First-principles data

* Ni2Si (dinickel silicide) [Pnma, No. 62], suspended 0.81 nm diameter [010]-oriented nanowire, 18 atoms per repeat, as Ni12Si6: PBEsol on rescaled r2SCAN geometries (remark: this method missed its lab check on elements' work functions; partly reconstructed from the ideal cut) work function 4.62 eV
* adlayer of Me-amd on Al/Cu-terminated θ-CuAl2(101), 1.41 nm² cell, Me-amd: N,N'-dimethylacetamidinate: rev-vdW-DF2 (remark: the surface itself rearranges; at best metastable in rev-vdW-DF2) φ (coverage 3.6 nm⁻²) 1.96 eV, adsorbate Bader charge, averaged over the adlayer, at 3.6 adsorbates/nm² -0.95 e
* Pd2Al3 [P-3m1, No. 164], free-standing (11-20) nanofilm (thickness 0.21 nm), 1 atomic layer: PBEsol on rescaled r2SCAN geometries (remark: this method missed its lab check on elements' work functions) work function 4.50 eV
* CoSi (cobalt monosilicide) [P2_13, No. 198], free-standing (110) nanofilm (thickness 0.62 nm), 12 atomic layers, both faces Si-terminated and cut 0.58 Å above the next Co/Si layer, with 3.7 F atoms/nm² adsorbed in an ordered layer on the top face: r²SCAN (remark: this method missed its lab check on elements' work functions; magnetic here, unlike the bulk, perhaps spuriously) mean work function φ (upper and lower surfaces) 5.15 eV
* ZrSi2 (zirconium disilicide) [Cmcm, No. 63], free-standing (010) nanofilm (thickness 1.73 nm), 11 atomic layers, both faces Si-terminated and cut 2.14 Å above the next Zr layer: PBEsol on rescaled r2SCAN geometries (remark: this method missed its lab check on elements' work functions) work function 5.31 eV
* initially bare cubic TaN(100), after adsorbing 7.8 H per nm², 0.77 nm² cell: rev-vdW-DF2//r2SCAN+rVV10 (remark: a rebuilt layer, which a real surface needn't reach; r2SCAN+rVV10's magnetism here may be an artefact; the starting surface has a lower form) work function Φ 3.78 eV, work function shift with respect to the unmodified surface 0.26 eV
* NH2 adlayer on the Al/Cu-terminated (001) surface of η2-CuAl (axis setting b < c < a), 1.23 nm² cell: rev-vdW-DF2 φ (coverage 0.8 nm⁻²) 3.81 eV, adsorbate Bader charge, averaged over the adlayer, at 0.8 adsorbates/nm² -0.85 e
* adlayer of dmap on Ni/Si-terminated NiSi(010) (axes b < a < c), 1.73 nm² cell, dmap: 1-dimethylamino-2-propoxide: rev-vdW-DF2 φ (coverage 0.6 nm⁻²) 3.94 eV, adsorbate Bader charge, averaged over the adlayer, at 0.6 adsorbates/nm² -0.83 e, φ (coverage 1.2 nm⁻²) 3.29 eV, adsorbate Bader charge, averaged over the adlayer, at 1.2 adsorbates/nm² -0.85 e, φ (coverage 1.7 nm⁻²) 2.91 eV, adsorbate Bader charge, averaged over the adlayer, at 1.7 adsorbates/nm² -0.88 e
* Rh(111) surface carrying 5.4 adsorbed sulfur atoms per nm², with no termination before adsorption, 0.75 nm² cell: RPBE//r2SCAN+rVV10 (remark: r2SCAN+rVV10 missed its lab check on level shifts; r2SCAN+rVV10's magnetism here may be an artefact) work function Φ 5.05 eV, work function shift with respect to the unmodified surface 0.06 eV
* Ta2N (ditantalum nitride) [P-3m1, No. 164], free-standing (0001) nanofilm (thickness 1.96 nm), 12 atomic layers, both faces Ta-terminated and cut 1.26 Å above the next N layer: r²SCAN (remark: this method missed its lab check on elements' work functions) work function 4.86 eV
* Ru(10-10) surface carrying 8.7 adsorbed bromine atoms per nm², with no termination before adsorption, 0.92 nm² cell: r2SCAN+rVV10 (remark: r2SCAN+rVV10's magnetism here may be an artefact; this method missed its lab check on level shifts) work function Φ 4.54 eV, work function shift with respect to the unmodified surface -0.32 eV
* TiSi2 [Fddd], free-standing 1.24 nm thick (010) film, with a the shortest axis and c the longest, 18 atomic layers, both faces Si-terminated and cut 0.72 Å above the next Ti layer, with 4.9 F atoms/nm² adsorbed in an ordered layer on the top face: r²SCAN (remark: this method missed its lab check on elements' work functions) mean work function φ (upper and lower surfaces) 5.19 eV
* TiN [Fm-3m], free-standing 1.6 nm diameter [100] nanowire, 90 atoms per repeat, as Ti45N45: PBEsol on rescaled r2SCAN geometries (remark: this method missed its lab check on elements' work functions) work function 2.88 eV
* Ti (titanium) [P6_3/mmc, No. 194], free-standing (10-11) nanofilm (thickness 1.11 nm), 10 atomic layers, both faces Ti-terminated and cut 0.37 Å above the next layer: r²SCAN (remark: this method missed its lab check on elements' work functions; magnetic here, unlike the bulk, perhaps spuriously) work function 4.03 eV
* Ta (tantalum metal) [Im-3m, No. 229], suspended 1.97 nm diameter [111]-oriented nanowire, 48 atoms per repeat: RPBE on rescaled r2SCAN geometries (remark: this method missed its lab check on elements' work functions) work function 4.31 eV
* O-adsorbed ZrN(100) (θ = 14.3 O/nm², initially adsorbate-free surface), 0.84 nm² cell: r2SCAN+rVV10 (remark: a rebuilt layer, which a real surface needn't reach; the slab may be too thin) work function Φ 5.84 eV, work function shift with respect to the unmodified surface 3.55 eV
* one Zn atom on free-standing monolayer 1T-TiS2 with one S vacancy in the upper face, where it lands from above, in a periodic sheet of 47 atoms: r2SCAN+rVV10 work function Φ from the vacuum level on the atom's side 5.46 eV
* Ru2Al3 [I4/mmm, No. 139], suspended 0.44 nm diameter [110]-oriented nanowire, 5 atoms per repeat, as Al3Ru2: PBEsol on rescaled r2SCAN geometries (remark: this method missed its lab check on elements' work functions) work function 4.48 eV
* Ir(111) surface carrying 5.2 adsorbed oxygen atoms per nm², with no termination before adsorption, 0.76 nm² cell: rev-vdW-DF2//r2SCAN+rVV10 (remark: r2SCAN+rVV10 missed its lab check on level shifts) work function Φ 6.08 eV, work function shift with respect to the unmodified surface 0.31 eV
* TaSi2 (tantalum disilicide) [P6_222, No. 180], suspended 0.87 nm diameter [0001]-oriented nanowire, 27 atoms per repeat, as Ta9Si18: r²SCAN (remark: this method missed its lab check on elements' work functions; partly reconstructed from the ideal cut; magnetic here, unlike the bulk, perhaps spuriously) work function 4.42 eV
* Mo3Si (trimolybdenum silicide) [Pm-3n, No. 223], free-standing (110) nanofilm (thickness 1.12 nm), 13 atomic layers, both faces Si-terminated: PBEsol on rescaled r2SCAN geometries (remark: this method missed its lab check on elements' work functions) work function 4.60 eV
* Nb(110) surface carrying 6.5 adsorbed oxygen atoms per nm², with no termination before adsorption, 0.92 nm² cell: r2SCAN+rVV10 (remark: this method missed its lab check on level shifts) work function Φ 4.16 eV, work function shift with respect to the unmodified surface -0.54 eV
* adsorbed Al(CH3) on the Al/Ru-terminated (110) surface of RuAl, 1.01 nm² cell: rev-vdW-DF2 (remark: a forced packing, past saturation) φ (coverage 10.9 nm⁻²) 3.79 eV, adsorbate Bader charge, averaged over the adlayer, at 10.9 adsorbates/nm² 1.02 e, φ (coverage 11.8 nm⁻²) 3.89 eV, adsorbate Bader charge, averaged over the adlayer, at 11.8 adsorbates/nm² 0.99 e
* Ni (nickel) [Fm-3m, No. 225], suspended 0.87 nm diameter [110]-oriented nanowire, 14 atoms per repeat: GGA-PBEsol (remark: this method missed its lab check on elements' work functions) work function 4.80 eV